DFT results

Q: What does rev-vdW-DF2 give for Ru(c-C(CHCH3)CHCHCHCHCH)(CH2CHCHCH2)* → Ru(CH2CHCHCH2)* + c-C(CHCH3)CHCHCHCHCH* on Ru(0001) (remark: the saddle has no imaginary mode on a rigid slab; the barrier may be too low, as DFT didn't follow the whole path)?
A: The breaking Ru-C bond distance at the TS is 2.99 angstrom, the q_ads(TS), net Bader charge is -0.73 e and the zero-point energy contribution to the forward activation barrier is 0.01 eV.